Relaxed structures from a DFT study of S on Sb's site at the Sb core of the 90° Shockley partial in GaSb (F-43m)

They can include metastable forms and reference structures, such as a clean host or a free molecule. Learned potentials proposed many of the starting structures, and made any amorphous part.

The defect in the dipole's cell (Ga288SSb287, charge -1), relaxed in r2SCAN:
576
Lattice="21.2393 -21.3152 0.0118 23.7565 21.3152 -0.032 0 0 17.3492" pbc="T T T"
Ga 24.591 -17.308 0.006
Sb 24.484 -14.651 0.005
Ga 26.95 -13.712 0.001
Sb 11.872 -11.126 0.011
Sb 19.428 -11.118 0.005
Sb 26.922 -11.071 0.002
Ga 21.941 -10.222 0.005
Sb 21.982 -7.561 0.01
Sb 29.438 -7.553 0.003
Ga 16.982 -6.662 -0.001
Ga 24.491 -6.659 0.008
Ga 31.931 -6.696 0.021
Ga 9.309 -6.627 0.011
Sb 31.992 -4.054 0.042
Sb 9.22 -3.96 0.014
Sb 17.107 -3.999 -0.003
Sb 24.613 -4.001 0.014
Ga 4.162 -3.102 0.01
Ga 19.659 -3.119 0.006
Ga 27.121 -3.091 0.008
Sb 20.008 -0.47 0.008
Sb 27.423 -0.44 0.007
Ga 1.253 0.448 0.031
Ga 22.522 0.45 -0.003
Sb 22.841 3.098 0.007
Sb 30.376 3.102 0.018
Sb 15.509 3.233 0.001
Ga 17.989 4.05 0.005
Ga 25.363 4.007 0.011
Sb 33.052 6.615 0.026
Sb 18.061 6.683 0.004
Sb 25.49 6.664 0.004
Ga 35.596 7.486 -0.017
Ga 20.545 7.561 -0.001
Ga 28.01 7.553 0.01
Sb 20.574 10.208 -0.004
Sb 28.057 10.216 -0.003
Ga 15.611 11.062 0.012
Ga 23.063 11.099 -0.01
Ga 30.575 11.101 0.006
Sb 15.591 13.7 0.041
Sb 23.035 13.751 -0.017
Sb 30.557 13.77 -0.012
Ga 25.524 14.652 -0.019
Sb 25.427 17.308 -0.028
Ga 20.449 18.159 -0.028
Ga 34.482 -3.241 0.141
Sb 3.791 -0.446 0.095
Ga 8.603 0.433 0.074
Ga 32.968 3.931 0.061
Ga 14.947 0.672 0.345
Sb 34.892 -0.65 0.474
Ga 12.658 0.663 1.342
Sb 37.557 -0.651 1.799
Sb 13.233 -3.87 2.001
Sb 11.87 3.156 2.023
Sb 18.359 -18.208 2.148
Sb 30.627 -11.09 2.146
Ga 13.178 -6.562 2.09
Ga 37.993 -3.246 2.132
Ga 15.863 -3.055 2.145
Ga 42.506 0.463 2.11
Ga 36.899 3.771 2.109
Ga 7.026 4.059 2.119
Ga 14.28 4.15 2.134
Sb 36.87 6.506 2.125
Ga 9.412 7.599 2.097
Ga 21.774 14.624 2.15
Sb 21.682 17.274 2.142
Ga 24.141 18.192 2.137
Sb 23.775 20.848 2.137
Ga 20.854 -17.305 2.164
Sb 20.737 -14.653 2.168
Sb 28.185 -14.617 2.152
Ga 15.633 -13.831 2.165
Ga 23.232 -13.762 2.168
Sb 15.642 -11.136 2.162
Sb 23.196 -11.106 2.17
Ga 33.128 -10.279 2.161
Ga 10.62 -10.178 2.185
Ga 18.166 -10.229 2.176
Ga 25.687 -10.202 2.173
Sb 33.121 -7.655 2.17
Sb 18.21 -7.553 2.186
Sb 25.718 -7.551 2.175
Sb 10.639 -7.477 2.174
Ga 20.739 -6.67 2.182
Ga 28.213 -6.666 2.169
Sb 5.467 -3.966 2.188
Sb 20.866 -4.006 2.193
Sb 28.306 -4.013 2.175
Ga 23.393 -3.101 2.183
Ga 30.799 -3.137 2.195
Ga 7.975 -3.022 2.227
Sb 31.033 -0.479 2.152
Sb 16.41 -0.437 2.248
Sb 23.679 -0.446 2.195
Ga 18.904 0.436 2.211
Ga 5.093 0.46 2.247
Ga 26.206 0.47 2.17
Sb 34.237 2.976 2.239
Sb 4.591 3.102 2.165
Sb 19.14 3.092 2.177
Sb 26.596 3.113 2.186
Ga 21.634 3.994 2.18
Ga 29.156 3.994 2.202
Sb 21.756 6.65 2.169
Sb 29.268 6.662 2.183
Sb 14.345 6.762 2.167
Ga 31.815 7.518 2.208
Ga 16.841 7.562 2.17
Ga 24.254 7.556 2.173
Sb 16.853 10.195 2.175
Sb 24.304 10.215 2.164
Sb 31.857 10.208 2.177
Ga 19.329 11.088 2.162
Ga 26.807 11.117 2.164
Sb 19.297 13.735 2.152
Sb 26.793 13.778 2.155
Ga 29.301 14.685 2.16
Ga 35.597 -6.807 2.254
Sb 35.562 -4.181 2.328
Sb 7.683 -0.357 2.413
Ga 33.526 0.385 2.488
Sb 12.669 -0.383 3.874
Ga 38.673 0.425 4.112
Ga 12.088 -2.981 4.225
Sb 41.246 -0.479 4.216
Ga 10.665 4.112 4.222
Sb 22.111 -18.207 4.336
Ga 24.589 -17.307 4.343
Sb 16.957 -14.67 4.33
Sb 24.471 -14.658 4.339
Ga 19.468 -13.775 4.337
Ga 26.95 -13.765 4.336
Sb 11.881 -11.136 4.34
Sb 19.442 -11.113 4.339
Sb 26.904 -11.12 4.338
Ga 14.391 -10.18 4.322
Ga 21.951 -10.223 4.34
Ga 29.386 -10.246 4.323
Sb 21.991 -7.564 4.344
Sb 29.384 -7.615 4.337
Sb 14.413 -7.483 4.299
Ga 31.884 -6.837 4.336
Ga 24.494 -6.659 4.344
Sb 31.881 -4.223 4.337
Sb 39.217 -4.061 4.324
Sb 24.615 -4.004 4.346
Ga 4.127 -3.112 4.343
Ga 27.12 -3.104 4.344
Sb 3.755 -0.455 4.342
Sb 27.376 -0.45 4.345
Ga 29.872 0.439 4.308
Ga 1.242 0.457 4.312
Sb 15.426 3.1 4.28
Sb 38.301 3.065 4.281
Sb 8.198 3.23 4.324
Ga 17.914 3.976 4.337
Ga 40.82 3.984 4.285
Sb 18.029 6.629 4.336
Sb 10.649 6.741 4.252
Sb 25.501 6.674 4.341
Ga 20.517 7.527 4.334
Ga 35.623 7.47 4.311
Ga 13.123 7.604 4.337
Ga 28.021 7.576 4.343
Sb 13.118 10.226 4.342
Sb 20.558 10.18 4.325
Sb 28.082 10.245 4.332
Ga 23.045 11.086 4.33
Ga 30.606 11.153 4.333
Sb 23.02 13.741 4.32
Sb 30.623 13.839 4.323
Ga 18.055 14.605 4.324
Ga 25.506 14.642 4.317
Sb 25.402 17.297 4.308
Ga 20.418 18.189 4.289
Ga 16.959 -6.622 4.354
Ga 9.396 -6.508 4.354
Sb 17.049 -3.947 4.368
Sb 9.423 -3.795 4.356
Ga 19.624 -3.097 4.361
Sb 19.97 -0.447 4.445
Ga 15.154 0.425 4.398
Ga 22.51 0.451 4.401
Sb 22.847 3.102 4.353
Sb 30.415 3.063 4.37
Ga 33.047 3.876 4.435
Ga 25.369 4.011 4.352
Sb 33.079 6.578 4.386
Ga 15.621 11.032 4.354
Sb 15.609 13.656 4.382
Ga 34.301 -3.292 4.499
Ga 8.791 0.665 4.689
Sb 33.806 -0.697 4.977
Ga 11.073 0.652 5.695
Sb 31.197 -0.654 6.31
Sb 37.698 -0.502 6.369
Ga 42.491 0.449 6.404
Sb 11.811 3.145 6.371
Ga 9.421 7.58 6.442
Sb 18.344 -18.215 6.497
Ga 20.842 -17.316 6.507
Sb 20.73 -14.659 6.512
Sb 28.18 -14.61 6.521
Ga 15.695 -13.763 6.502
Ga 23.226 -13.771 6.513
Sb 15.672 -11.089 6.49
Sb 23.188 -11.114 6.514
Sb 30.629 -11.098 6.49
Ga 10.629 -10.193 6.515
Ga 18.194 -10.209 6.507
Ga 25.678 -10.217 6.506
Ga 33.116 -10.242 6.523
Sb 25.705 -7.567 6.515
Sb 33.112 -7.617 6.532
Sb 10.641 -7.491 6.517
Sb 18.235 -7.545 6.505
Ga 20.76 -6.665 6.513
Ga 28.199 -6.699 6.511
Ga 13.175 -6.568 6.491
Sb 28.271 -4.055 6.519
Sb 5.438 -3.997 6.501
Sb 20.888 -4.006 6.514
Sb 13.223 -3.873 6.482
Ga 30.764 -3.255 6.496
Ga 37.966 -3.165 6.474
Ga 23.417 -3.103 6.522
Ga 7.933 -3.049 6.502
Sb 23.757 -0.455 6.542
Ga 26.268 0.473 6.541
Sb 4.582 3.115 6.505
Sb 19.11 3.086 6.516
Sb 26.608 3.119 6.519
Ga 14.296 4.008 6.466
Ga 21.618 3.985 6.513
Ga 29.16 4.004 6.51
Ga 37.023 3.96 6.5
Ga 7.03 4.07 6.519
Sb 21.744 6.647 6.508
Sb 36.944 6.632 6.486
Sb 14.321 6.659 6.489
Sb 29.273 6.669 6.509
Ga 16.813 7.515 6.504
Ga 24.246 7.546 6.506
Ga 31.813 7.542 6.522
Sb 16.845 10.152 6.515
Sb 24.296 10.205 6.498
Sb 31.857 10.223 6.502
Ga 19.324 11.057 6.492
Ga 26.799 11.103 6.497
Sb 19.304 13.702 6.476
Sb 26.777 13.763 6.486
Ga 21.769 14.636 6.481
Ga 29.282 14.66 6.483
Sb 21.669 17.293 6.464
Ga 24.137 18.205 6.47
Sb 23.803 20.865 6.451
Ga 35.605 -6.806 6.554
Sb 35.576 -4.181 6.603
Ga 15.817 -3.014 6.562
Sb 7.335 -0.433 6.608
Ga 18.67 0.443 6.605
Ga 4.852 0.454 6.55
Sb 34.503 3.042 6.6
Sb 16.067 -0.352 6.75
Ga 35.258 0.464 6.843
Sb 11.072 -0.414 8.202
Ga 11.718 -3.009 8.55
Ga 38.896 0.411 8.544
Sb 14.451 -7.531 8.639
Sb 39.228 -4.107 8.609
Sb 27.583 -0.452 8.637
Sb 41.387 -0.483 8.607
Ga 30.18 0.452 8.63
Sb 30.468 3.1 8.648
Ga 10.678 4.093 8.559
Sb 10.64 6.721 8.611
Ga 18.063 14.57 8.637
Sb 25.42 17.316 8.641
Ga 20.419 18.172 8.632
Sb 22.101 -18.211 8.683
Ga 24.58 -17.31 8.684
Sb 16.962 -14.658 8.679
Sb 24.478 -14.653 8.683
Ga 19.471 -13.763 8.684
Ga 26.946 -13.715 8.679
Sb 11.886 -11.124 8.693
Sb 19.443 -11.098 8.684
Sb 26.919 -11.072 8.679
Ga 14.406 -10.212 8.667
Ga 21.953 -10.211 8.685
Ga 29.411 -10.197 8.66
Sb 29.436 -7.552 8.68
Sb 21.994 -7.55 8.689
Ga 16.989 -6.656 8.679
Ga 24.504 -6.653 8.69
Ga 31.93 -6.686 8.7
Ga 9.311 -6.629 8.684
Sb 9.221 -3.962 8.688
Sb 17.114 -3.993 8.676
Sb 24.632 -3.992 8.695
Sb 31.988 -4.039 8.702
Ga 4.156 -3.098 8.682
Ga 19.668 -3.114 8.69
Ga 27.148 -3.091 8.695
Sb 20.024 -0.466 8.695
Ga 1.223 0.447 8.702
Ga 8.6 0.432 8.748
Ga 22.547 0.448 8.696
Sb 38.328 3.036 8.664
Sb 8.261 3.111 8.656
Sb 22.844 3.099 8.683
Sb 15.506 3.234 8.679
Ga 33.069 3.919 8.715
Ga 25.366 4.005 8.683
Ga 40.823 3.994 8.655
Ga 17.984 4.054 8.683
Sb 33.088 6.608 8.676
Sb 18.057 6.687 8.681
Sb 25.491 6.663 8.676
Ga 35.631 7.487 8.669
Ga 13.123 7.571 8.653
Ga 20.539 7.567 8.675
Ga 28.011 7.55 8.676
Sb 13.118 10.2 8.667
Sb 20.569 10.214 8.671
Sb 28.059 10.214 8.667
Ga 15.615 11.028 8.681
Ga 23.058 11.106 8.663
Ga 30.575 11.105 8.67
Sb 15.602 13.655 8.701
Sb 23.028 13.759 8.651
Sb 30.557 13.772 8.658
Ga 25.517 14.659 8.655
Ga 34.499 -3.262 8.821
Sb 3.77 -0.445 8.768
Ga 14.942 0.672 9.023
Sb 35.005 -0.676 9.236
Ga 12.653 0.663 10.018
Sb 37.646 -0.68 10.621
Sb 13.233 -3.869 10.677
Sb 11.868 3.155 10.699
Sb 28.186 -14.613 10.83
Sb 15.648 -11.133 10.845
Sb 30.626 -11.081 10.827
Ga 33.119 -10.253 10.847
Sb 10.639 -7.477 10.849
Ga 13.178 -6.56 10.768
Ga 38.02 -3.292 10.79
Ga 15.863 -3.054 10.821
Ga 26.349 0.453 10.837
Ga 42.496 0.454 10.803
Sb 4.591 3.104 10.839
Sb 26.625 3.108 10.839
Ga 36.896 3.77 10.849
Ga 29.185 3.973 10.838
Ga 7.026 4.062 10.794
Ga 14.277 4.151 10.811
Sb 36.881 6.506 10.836
Sb 29.282 6.649 10.834
Sb 21.755 6.655 10.842
Sb 14.344 6.762 10.845
Ga 31.821 7.526 10.848
Ga 9.411 7.605 10.776
Ga 24.254 7.559 10.842
Sb 24.303 10.217 10.834
Sb 31.859 10.214 10.834
Ga 19.327 11.092 10.84
Ga 26.806 11.116 10.833
Sb 19.294 13.738 10.83
Sb 26.791 13.779 10.825
Ga 21.772 14.626 10.82
Ga 29.299 14.684 10.831
Sb 21.678 17.274 10.796
Ga 24.137 18.193 10.807
Sb 23.77 20.849 10.827
Sb 18.355 -18.215 10.855
Ga 20.85 -17.307 10.857
Sb 20.737 -14.653 10.851
Ga 15.638 -13.828 10.852
Ga 23.233 -13.759 10.851
Sb 23.203 -11.102 10.85
Ga 10.624 -10.177 10.86
Ga 18.17 -10.225 10.856
Ga 25.694 -10.194 10.854
Sb 33.115 -7.624 10.863
Sb 18.218 -7.548 10.865
Sb 25.735 -7.541 10.857
Ga 35.614 -6.85 10.902
Ga 20.748 -6.664 10.861
Ga 28.232 -6.649 10.852
Sb 5.463 -3.966 10.859
Sb 20.884 -4 10.872
Sb 28.345 -3.994 10.863
Ga 23.418 -3.094 10.866
Ga 30.847 -3.12 10.885
Ga 7.972 -3.022 10.899
Sb 31.189 -0.475 10.884
Sb 16.408 -0.436 10.922
Sb 23.774 -0.446 10.863
Ga 18.9 0.44 10.885
Ga 5.088 0.46 10.917
Sb 34.244 3.006 10.928
Sb 19.139 3.097 10.852
Ga 21.634 3.999 10.852
Ga 16.84 7.564 10.851
Sb 16.852 10.195 10.859
Sb 35.602 -4.245 10.98
Sb 7.679 -0.357 11.085
Ga 33.664 0.402 11.23
Sb 12.667 -0.384 12.547
Ga 12.084 -2.981 12.899
Sb 41.287 -0.509 12.945
Ga 10.666 4.116 12.897
Sb 10.652 6.746 12.927
Sb 22.128 -18.205 13.016
Ga 24.603 -17.296 13.02
Sb 16.927 -14.722 13.016
Sb 24.486 -14.644 13.017
Ga 19.444 -13.802 13.018
Ga 26.965 -13.74 13.013
Sb 11.879 -11.129 13.022
Sb 19.433 -11.132 13.017
Sb 26.931 -11.088 13.016
Ga 14.388 -10.181 13.001
Ga 21.945 -10.229 13.018
Ga 29.414 -10.19 13.003
Sb 21.998 -7.566 13.021
Sb 14.413 -7.483 12.976
Sb 29.441 -7.546 13.021
Ga 24.505 -6.652 13.023
Ga 31.934 -6.687 13.031
Ga 16.959 -6.622 13.029
Ga 9.393 -6.507 13.026
Sb 39.252 -4.061 12.993
Sb 24.646 -3.994 13.028
Sb 32.011 -4.047 13.049
Sb 17.051 -3.947 13.041
Sb 9.419 -3.795 13.028
Ga 4.125 -3.116 13.016
Ga 19.626 -3.095 13.031
Ga 27.161 -3.086 13.037
Sb 3.766 -0.457 13.017
Sb 27.507 -0.44 13.049
Ga 38.67 0.253 13.022
Ga 22.535 0.449 13.044
Ga 1.258 0.458 12.989
Sb 38.232 2.925 13.041
Sb 15.427 3.099 12.953
Sb 22.857 3.101 13.015
Sb 30.407 3.105 13.04
Sb 8.201 3.232 12.997
Ga 40.759 3.915 12.992
Ga 17.914 3.98 13.013
Ga 25.382 4.005 13.01
Sb 18.03 6.634 13.016
Sb 33.06 6.632 13.042
Sb 25.506 6.669 13.004
Ga 20.518 7.53 13.009
Ga 35.611 7.481 12.995
Ga 13.124 7.614 13.012
Ga 28.028 7.565 13.001
Sb 13.121 10.238 13.016
Sb 20.558 10.182 13.001
Sb 28.083 10.237 12.996
Ga 15.624 11.045 13.038
Ga 23.046 11.085 13.002
Ga 30.607 11.147 13.001
Sb 23.02 13.739 12.99
Sb 30.622 13.835 12.993
Ga 18.058 14.604 13.01
Ga 25.507 14.638 12.99
Sb 25.4 17.293 12.978
Ga 20.459 18.169 12.969
Ga 34.465 -3.114 13.099
Sb 19.986 -0.447 13.104
Ga 15.151 0.425 13.07
Ga 30.049 0.46 13.077
Ga 32.99 3.957 13.081
Sb 15.609 13.671 13.066
Sb 35.095 -0.567 13.195
Ga 8.792 0.666 13.36
Ga 11.074 0.654 14.368
Sb 11.813 3.146 15.044
S 37.949 -0.713 15.119
Ga 42.547 0.434 15.092
Ga 14.298 4.008 15.138
Ga 9.432 7.601 15.115
Sb 21.686 17.273 15.148
Sb 23.844 20.858 15.137
Sb 18.361 -18.236 15.172
Ga 20.852 -17.315 15.181
Sb 20.733 -14.661 15.186
Sb 28.192 -14.597 15.195
Ga 15.634 -13.826 15.176
Ga 23.231 -13.763 15.187
Sb 15.645 -11.135 15.163
Sb 23.199 -11.104 15.188
Sb 30.649 -11.072 15.163
Ga 10.62 -10.183 15.189
Ga 18.169 -10.237 15.18
Ga 25.692 -10.193 15.18
Ga 33.135 -10.197 15.19
Sb 18.222 -7.566 15.178
Sb 33.151 -7.562 15.201
Sb 10.636 -7.484 15.191
Sb 25.733 -7.538 15.191
Ga 20.748 -6.676 15.184
Ga 35.641 -6.706 15.234
Ga 13.172 -6.566 15.165
Ga 28.232 -6.641 15.189
Sb 5.438 -4.003 15.175
Sb 20.882 -4.015 15.182
Sb 28.354 -3.987 15.208
Sb 13.221 -3.872 15.155
Ga 7.933 -3.051 15.176
Ga 23.411 -3.107 15.187
Ga 30.86 -3.099 15.215
Ga 38.082 -3.099 15.163
Ga 15.815 -3.014 15.233
Sb 23.747 -0.457 15.196
Ga 4.863 0.457 15.224
Ga 26.254 0.473 15.183
Sb 4.596 3.12 15.179
Sb 19.116 3.085 15.186
Sb 26.597 3.12 15.191
Ga 36.856 3.83 15.176
Ga 21.626 3.983 15.18
Ga 29.141 4.017 15.194
Ga 7.041 4.08 15.193
Sb 36.869 6.542 15.165
Sb 21.75 6.644 15.178
Sb 14.325 6.658 15.158
Sb 29.262 6.679 15.184
Ga 16.813 7.524 15.184
Ga 24.254 7.542 15.175
Ga 31.8 7.551 15.203
Sb 16.844 10.165 15.2
Sb 24.3 10.201 15.169
Sb 31.85 10.23 15.181
Ga 19.326 11.057 15.171
Ga 26.804 11.096 15.167
Sb 19.307 13.703 15.159
Sb 26.78 13.757 15.158
Ga 21.778 14.621 15.161
Ga 29.285 14.654 15.157
Ga 24.15 18.195 15.151
Sb 35.639 -4.065 15.263
Sb 31.293 -0.468 15.258
Sb 7.342 -0.434 15.282
Ga 18.673 0.443 15.264
Sb 34.247 3.004 15.262
Sb 16.069 -0.353 15.417
Ga 33.918 0.335 15.361
Sb 11.074 -0.413 16.876
Ga 38.878 0.277 17.063
Ga 11.718 -3.008 17.224
Ga 10.682 4.096 17.232
Sb 16.935 -14.697 17.344
Ga 14.394 -10.22 17.334
Ga 29.414 -10.196 17.33
Sb 14.444 -7.538 17.31
Sb 39.247 -4.09 17.323
Sb 41.404 -0.503 17.264
Ga 29.943 0.467 17.308
Sb 38.287 2.926 17.257
Sb 8.265 3.113 17.331
Ga 40.781 3.947 17.298
Sb 10.645 6.725 17.282
Ga 13.128 7.572 17.32
Sb 13.125 10.202 17.327
Ga 18.062 14.58 17.315
Sb 22.117 -18.213 17.353
Ga 19.449 -13.785 17.352
